Calculated properties

GGA-PBEsol predicts that LiNbPt2 (P4/mmm) (+1% biaxial strain in the (001) plane) has a N(E) within ~0.2 eV of EF of 0.588 states/eV per atom, a ⟨vF⟩ of 5.609 10⁵ m/s, an E_strain of 2.255 meV atom⁻¹ and a mean biaxial stress (tension positive) of 2.253 GPa. LDA gives ZrRuOsAl (No. 216) a N(E) within ~0.2 eV of EF of 0.799 states/eV per atom and a ⟨vF⟩ of 3.933 10⁵ m/s.